crystal & space group & case & method & remark & result \\
\hline
GaRhF6 & R-3, No. 148 & - & HSE06 hybrid DFT & - & Debye temperature from elastic constants 416.5 K \\
NbOCl2Br & C2/m & at 2 GPa & DD-r2SCANH & - & theoretical direct band gap 3.747 eV \\
SrLaAu2P2 & P-3m1 & - & DFT (PBEsol) & - & wavenumber of the lowest-lying optical phonon at the Brillouin zone centre (negative if imaginary) 62.01 1/cm \\
Cu2TiBr6 & R-3, No. 148 & - & HSE06 hybrid DFT & doubtful: it includes the strain energy of another functional's geometry & ΔEf -1.0 eV atom⁻¹ \\